Computed values

Q: What does r2SCAN give for the (11-23) surface of Lu2CuAl3 [R-3m]?
A: The E_vac − EF is 3.74 eV.

Task: estimate the r2SCAN result for the (100) surface of NiGeTe [P213] (no spin).
Answer: E_vac − EF 4.68 eV